When the B2 AgSc(110) surface (Pm-3m) (film thickness 14.4 Å) is calculated with GGA-PBE, the calculated band gap is 0.00 eV. We ran GGA-PBE on the (100) surface of HfSnO4 (P-421m) (9.7 Å film) and found that its calculated band gap is 2.39 eV. When the PbMg(110) surface (P4/mmm) (film thickness 13.1 Å) is calculated with GGA-PBE, the calculated band gap is 0.00 eV. When a sheet of InGaS2 (P63mc) (1 layer) is calculated with LDA, the calculated band gap is 1.78 eV.